Computed values

WC predicts that V₂Fe (space group P-3m1) (under an applied pressure of 5 GPa) has a calculated E_gap of 0.00 eV.
HSE gives ScZrNi4Al2 (space group P-6m2) a calculated E_gap of 0.00 eV.
HSE predicts that 4H-zinc sulfide (under an applied pressure of 2.5 GPa) has a calculated E_gap of 3.48 eV. In the lab, ZnS (4H, P63mc) at ambient pressure shows a band gap of 3.85 eV.
r2SCAN+D3(BJ) gives KLiS (space group P-6m2) a calculated E_gap of 3.19 eV.
PBEsol+DMFT predicts that Bi2CuO4 (space group P4/ncc) (remark: not the ground state) has a calculated E_gap of 2.52 eV. Measurements on it find a band gap of 1.75 eV.
r²SCAN predicts that ZrTa₂Ga₄ (space group I4/mmm) has a calculated E_gap of 0.00 eV.
HSE gives Y₂Pt₂Cu (space group Immm) a calculated E_gap of 0.00 eV.
r²SCAN gives Sr4OSe3 (space group Pmmm) a calculated E_gap of 2.25 eV.
EV93 predicts that AlVO₄ (aluminum vanadate) (space group F-43m) has a calculated E_gap of 3.56 eV.
HSE predicts that Nb₂PdSi₂ (space group Immm) (under uniaxial strain of +1.5% in the [100] direction, other dimensions fixed) has a calculated E_gap of 0.00 eV.
r²SCAN predicts that SnGe3C2 (space group P3m1) (at 2.5 GPa) has a calculated E_gap of 0.00 eV.
rev-vdW-DF2 gives TeS₂ (tellurium disulfide) (space group C2) (remark: doubtful: it relaxed to a cell whose proportions differ from the given one's by over 8%) a calculated E_gap of 0.93 eV.
HSE gives TiZrSe₃Te (space group P3m1) a calculated E_gap of 0.00 eV.
HSE predicts that Na₂HgGeTeSSe₂ (space group P1) has a calculated E_gap of 1.15 eV.
HSE gives AlZr₂Sn (space group I4/mmm) a calculated E_gap of 0.00 eV.
HSE06+D3(BJ) predicts that PtSSe (space group R-3m) has a calculated E_gap of 0.20 eV.